First-principles data

With PBE0-D3(BJ), we obtain for the gas-phase reaction AlMe3 + H2O → AlMe2(OH) + CH4 a size of the imaginary frequency along the reaction coordinate at the transition state of 1176 1/cm, an O-H distance of the breaking bond at the TS of 1.180 Å, an Al-C distance of the breaking bond at the TS of 2.134 Å, a forming C-H bond length in the transition state of 1.489 Å and a forming Al-O bond length in the transition state of 1.896 Å.

Calculations on the gas-phase dissociative ionization e⁻ + ScCl2(OEt) → ScCl(OEt) + Cl⁺ + 2 e⁻ with r²SCAN-D4//ωB97X-D3(BJ) (remark: not checked against measurements) yield a thermodynamic threshold energy at 0 K of 18.32 eV.

With r²SCAN+rVV10, we obtain for o-HfO2 (Pca2₁, polar) ((011) film, ε_xx = ε_yy = +3%) an effective coordination number of hafnium of 6.5, a mean interatomic distance from Hf to its bonded neighbors of 2.141 Å, an effective coordination number of oxygen of 3.3 and a mean interatomic distance from O to its bonded neighbors of 2.142 Å.

With PBEsol, we obtain for the band of the antisymmetric N-H stretch of weakly hydrogen-bonded NH2 bonded to Hf and Si (one mode per cell) at the reacting site before the step N-HfCl3* + NH3 → N-HfCl2(NH2)* + HCl (earlier: HfCl4 binds at N-H and loses Cl as HCl) on β-Si3N4(0001) with 6.0 NH2/nm² and 6.0 NH/nm² (in-plane cell area of 1.5 nm²) (remark: not checked against measurements) an infrared band strength per cell for out-of-plane polarisation of 14 km/mol.

With r2SCAN, we obtain for an In atom (bonded to 6 O at 2.08 to 2.43 Å) in InGaZnO4 (amorphous, low density, 5.53 g/cm³) (melt-quench model no. 3, without defects) (remark: such values missed their lab check, which had only other elements; a learned potential made the glass) a ¹¹⁵In quadrupolar coupling constant C_Q of 284 MHz and an electric-field-gradient (EFG) asymmetry η of 0.66.

With r²SCAN with semicore states, we obtain for an O atom (bonded to 1 In and 3 Zn at 2.00 to 2.08 Å) in a-InZnO (In:Zn = 1:1) (melt-quench model no. 4, without defects) (remark: such values missed their lab check; a learned potential made the glass) a ¹⁷O C_Q of 3.47 MHz.

With LAK, we obtain for YNiSn [Pnma] (structure optimized with r2SCAN, axes chosen so that c > a > b) a ballistic conductance per unit area across the (111) plane of 0.475 ×10¹⁵ S/m².

With PBE0-D3(BJ)//ωB97X-D3(BJ), we obtain for the gas-phase ion-pair formation e⁻ + MgH(OiPr) → MgH⁻ + OiPr⁺ (rearranged) + e⁻ (remark: not checked against measurements) a thermodynamic threshold energy at 0 K of 8.80 eV.

Calculations on Cl migration by the interstitial mechanism in Rh [Fm-3m] with PBEsol + harmonic transition-state theory on rescaled r²SCAN geometries and vibrations (remark: not checked against measurements; the small cell strains the interstitial, raising its energy; the small cell strains the saddle, raising its energy; most of the impurity would be trapped at vacancies, so a measured diffusivity would be lower) yield a base-10 logarithm of the diffusivity D (m²/s) at 100 °C of -26.5, a base-10 logarithm of the diffusivity D (m²/s) at 400 °C of -17.5, a base-10 logarithm of the diffusivity D (m²/s) at 800 °C of -13.3, an apparent activation energy of the diffusion coefficient at 400 °C of 1.50 eV and a base-10 logarithm of the Arrhenius prefactor for diffusion in m²/s at 400 °C of -6.2.

With ωB97M-V//ωB97X-D3(BJ), we obtain for the gas-phase reaction e + MoHCl → MoCl + H⁺ + 2e (remark: not checked against measurements) a thermodynamic threshold energy at 0 K of 15.93 eV.

Calculations on a C atom (in a molecule with no bond to the surface; bonded to 3 H and Si; one of 6 alike) of intact adsorbed SiMe3(NHSiMe3) on α-cristobalite SiO2(101) surface with 4.9 single silanol groups per nm² (surface coverage 0.61 nm⁻²) with HSE06 ΔSCF on r²SCAN+rVV10 geometries (remark: not checked against measurements) yield a core-level C 1s binding-energy shift (relative to C bonded to 3 H and Si in gaseous SiMe3(NHSiMe3)) of -0.18 eV.

Calculations on MoOCl4* → MoOCl3* + Cl* on O-precovered, Si-terminated tetragonal MoSi2(112) (12.1 O/nm²) (in-plane cell area 1.24 nm²) with RPBE//rev-vdW-DF2 (remark: this method puts whole depositions too far uphill; the surface itself rearranges; an adsorbed state may be short-lived; it may split as it lands; the layer has a lower arrangement that the search missed; may include a further rebuilding of the surface; the products may have a lower form, or attract) yield a reaction energy relative to isolated adsorbed species, without coadsorbate interactions of 0.37 eV.

Calculations on the reaction SiHCl3(g) + H* → SiHCl2* + HCl(g) (exchange with a surface group; the two bonds swap partners) at a surface Ge atom next to Si on Si(001)-(2×1)-H surface (A = 2.36 nm² per surface cell) with transition-state theory on rev-vdW-DF2//r²SCAN+rVV10 (remark: not checked against measurements) yield a log10 of the gas-surface reaction rate in s⁻¹ per free site at a reactant gas pressure of 1 Torr and 400 °C of -8.3, a log10 of the gas-surface reaction rate in s⁻¹ per free site at a reactant gas pressure of 1 Torr and 600 °C of -5.8, a log10 of the gas-surface reaction rate in s⁻¹ per free site at a reactant gas pressure of 1 Torr and 800 °C of -4.2, a log10 of the gas-surface reaction rate in s⁻¹ per free site at a reactant gas pressure of 1 Torr and 1000 °C of -3.1, a log10 k (s⁻¹) for barrier crossing from the adsorbed state, 400 °C of 1.0 and a log10 k (s⁻¹) for barrier crossing from the adsorbed state, 600 °C of 3.7.

With HSE06 ΔSCF on r²SCAN+rVV10 geometries, we obtain for a C atom (bonded to 3 H and C; one of 2 alike) of gaseous isopropylamine (iPrNH2) (molecule in vacuo) an E_B(C 1s) (E_vac = 0, calibrated to one experimental line) of 290.46 eV and a C 1s core-level shift with respect to C bound to 4 H atoms in gaseous CH4 of -0.38 eV.

With ωB97M-V/SMD//B3LYP-D4, we obtain for aqueous-phase scission of the germanium–oxygen bond in Ge(OH)3-OGeH3 (a molecular model for GeO2) by the HF2⁻ ion (3 additional explicit H₂O, etchant at 1 mol L⁻¹, associative reaction path) (remark: this method missed its lab check) a relative free energy of the product complex (PC) at 25 °C, with the sum of the isolated reactants set to zero of -10.3 kJ mol⁻¹.

Calculations on a substitutional vanadium impurity at the Ga site in zinc blende gallium(III) phosphide (neutral charge state, spin moment 2 μ_B, defect density 1×10²⁰ cm⁻³) with HSE06 (partly with r²SCAN force constants) + T-matrix and Boltzmann transport (remark: the same calculation in r2SCAN missed its lab check; leaves out scattering by the defect's spin or reorientation; from a small supercell, whose images affect the defect strongly) yield a thermal conductivity (lattice part, 200 K) of 101 W m⁻¹ K⁻¹, a thermal conductivity (lattice part, 400 K) of 54.1 W m⁻¹ K⁻¹ and a thermal conductivity (lattice part, 600 K) of 36.5 W m⁻¹ K⁻¹.

With rev-vdW-DF2, we obtain for ring-closed CH2CH2CH2CHCH adsorbed on the aluminum-terminated (110) face of Al3Ta (remark: this method missed its lab check) an adsorption energy (negative values indicate binding) of -0.61 eV and an energy of formation from CH4(g) and H2(g) of 4.20 eV.

Calculations on a complex of a vacancy on the In sublattice and a substitutional N impurity at the O site in c-indium sesquioxide (lowest-energy structure taken separately for each charge) with r2SCAN (remark: not checked against measurements) yield a lowest principal elastic dipole moment at charge +2 and E_F = E_v (positive sign: defect expands the lattice) of 2.0 eV, an intermediate principal component of the defect elastic dipole in charge state +2, Fermi energy at the valence-band maximum, positive for a defect that expands the host of 4.9 eV and a largest elastic dipole eigenvalue at charge +2, Fermi energy at the valence-band maximum (positive if the lattice expands) of 5.4 eV.

Calculations on P in place of one Ni atom 5.0 Å below the Ni/Si-terminated NiSi(010) surface (axes b < a < c) with rev-vdW-DF2 (remark: this method missed its lab check on pure metals) yield a substitution energy of P for Ni (P referenced to gas-phase PH3 minus 3/2 H2, Ni to ferromagnetic bulk Ni) of 2.60 eV.

With r²SCAN+rVV10, we obtain for ZrCp(NMe2)3 adsorbed on bare InP(110) (adsorbed without dissociation, 0.68/nm²) a sum of the net atomic Bader charges over the adsorbate of 0.09 e and a ΔE_vac on adsorption of -0.92 eV.

Calculations on a Mo self-interstitial in Mo3Al [Pm-3n] with r²SCAN + transition-state theory with r²SCAN vibrations (remark: this method missed its lab check on diffusion in compounds) yield a log10(D_defect / cm² s⁻¹) at 300 °C of -6.0.

With rev-vdW-DF2, we obtain for the band of the rock of CH3 bonded to Si (mixed with the antisymmetric Si-C stretch of CH3 bonded to Si; the 3rd highest in wavenumber of 3 such; 2 modes per cell) at the reacting site after the step SiMe3(NMe2) → SiMe3* + NMe2* on pristine α-Al2O3(0001) (in-plane cell area of 1.4 nm²) (remark: such values missed their lab check in r2SCAN+rVV10; the product may have lower forms) an intensity-weighted band center in the harmonic approximation of 705 1/cm.

Calculations on In2O3 (Ia-3) with Si on 3.12% of the In sites (9.5×10²⁰ cm⁻³) (periodic array of neutral dopants, site beside 6 O, at the undoped r2SCAN lattice, site symmetry -3, no spin-orbit coupling) with TASK on r²SCAN geometries (remark: the same calculation in HSE06 missed its lab check; another form is close in energy, and other methods may prefer it) yield a calculated change in the gap between the host-like VBM and CBM on doping of -0.127 eV.

With ωB97M-V/C-PCM//B3LYP-D4 with no outer waters and a literature proton hydration energy, we obtain for H⁺ release from [Sb(OH)(H2O)4]²⁺ yielding [Sb(OH)2(H2O)2]⁺ + H2O in water (remark: the same calculation in ωB97M-V/SMD missed its lab check) an ionisation constant pKa at 25 °C of -14.4.